DFT results

- tetragonal intermetallic Ti₃FeIr₂ (P4/mmm, no. 123), (110) facet, 8.2 Å film: r2SCAN+rVV10 (remark: doubtful) N(E) within ~0.2 eV of EF 0.652 states/eV per atom, DOS spin polarization near EF -21.68 %, maximum local spin moment 2.551 Bohr magnetons